Compound, Case, Functional, Remark, Result
near-interfacial O_i defect in an a-ZrO₂/a-Al₂O₃ stack, "5.3 Å deep in a-ZrO₂ from interface 1, 1 O + 2 Zr bonded in charge state +2, 3 Zr bonded in charge state -2", r2SCAN meta-GGA, one site in one model; the glass itself may hold the carrier; the defect moves or rebonds away from this site; the same calculation in HSE06 missed its lab check, +2/+1 CTL referenced to the VBM of amorphous ZrO₂ 0.03 eV
N-decorated O vacancy near the interface of amorphous ZrO₂ on amorphous SiO₂, "depth in a-ZrO₂ = 1.2 Å, relative to interface 1", TASK, one site in one model; the defect moves or rebonds away from this site; includes a wider rearrangement of the stack; an unsure charge correction; the same calculation in HSE06 missed its lab check, +5/+4 CTL referenced to the VBM of amorphous ZrO₂ 1.45 eV; +4/-1 CTL referenced to the VBM of amorphous ZrO₂ 1.80 eV